Compound	Symmetry	Theory	Ag orbital moment for magnetization along [0.10 1 −0.16] [μB]	Ag orbital moment for magnetization along [1 −0.22 0.08] [μB]
triclinic silver chromium oxide AgCr2O6	P-1	r2SCAN+SOC	0.007	0.005